Simulation summary

| Compound | Space group | System | Functional | Remark | Result |
|---|---|---|---|---|---|
| CdSnGe2O7 | C2 | - | DFT (PBE) | - | mean electron effective mass 0.23 m_e |
| monoclinic PdZrWS6 | Cm | - | PBE+D3(BJ) | - | lattice constant a 11.36 Å; lattice constant b 3.260 Å; lattice constant c 9.802 Å |
| orthorhombic Ag2SO4 | Fddd | (010) surface, 14.2 Å film | r2SCAN meta-GGA | - | surface energy 0.38 J/m2 |
| ordered Hf0.5Ti0.5GeTe4 | - | freestanding sheet | PET-MAD-S 1.6+D3(BJ) (machine-learned potential) | - | formation energy -0.42 eV/atom |
| cubic Ru2FeSn(110) surface | Fm-3m | 6.5 Å thin film | DFT (PBEsol) | - | work function 4.66 eV |
| orthorhombic ordered Hf0.25Zr0.25Ti0.5O2 | Pmmm | - | SevenNet-l3i5 (machine-learned potential) | doubtful: the cell and its end members may not have kept one structure | energy of mixing from ZrTiO4 and HfTiO4 in the Pmmm structure 1.218 meV/atom |
| trigonal ordered Cd0.5Hg0.5S0.5Te0.5(11-20) surface | P3m1 | 6.7 Å thin film | r²SCAN+D4 | - | calculated band gap 1.59 eV |
| CdI2-type MgI2 | P-3m1 | sheet, 3 layers | r²SCAN+D3(BJ) | - | electron affinity 2.49 eV |
| cubic ordered Mg0.75Zn0.25O | Pm-3m | - | SevenNet-l3i5 (machine-learned potential) | - | highest zone-centre vibration of the computed cell 482.1 cm⁻¹; energy of mixing from MgO and ZnO in the Fm-3m structure -6.415 meV/atom |
| orthorhombic ordered Sn0.5Si0.25Ge0.25O2 | Immm | - | r2SCAN meta-GGA | - | hole mass (harmonic mean over directions) 1.375 m_e; shear modulus (Hill average) 126.7 GPa; Young's modulus (Hill average) 323.9 GPa; highest zone-centre vibration of the computed cell 834.7 cm⁻¹; energy of mixing from SnGeO4 and SnSiO4 in the Cmmm structure 3.107 meV/atom |
| TaNbCN | P3m1 | Pb substituting for Ta, 1 in 9 | DFT (PBE) | - | substitution energy 6.76 eV |
| α-Si3N4 | P31c | nitrogen-site oxygen (site 4 of 4), 1 out of 16 | DFT (PBEsol) | doubtful | net spin moment of the cell 0.073 μB; largest spin moment on one atom 0.001 μB |